DFT results

compound & space group & system & theory & remark & mean electron mass [electron masses] \\
\hline
Li$_{2}$MgBr$_{4}$ & Cmmm, orthorhombic & - & hybrid DFT (HSE06) & - & 0.31 \\
C5FeO5 & C2/c & -1% biaxial strain in the (001) plane & DFT-LDA & doubtful & 5.09 \\
C$_{6}$H$_{5}$PO$_{3}$ & P2$_{1}$/m, monoclinic & P = 1 GPa & HSE06+D3 & doubtful & 2.33 \\
La$_{2}$ScAlO$_{6}$ & C2/m, monoclinic & - & vdW-DF2 & - & 3.29 \\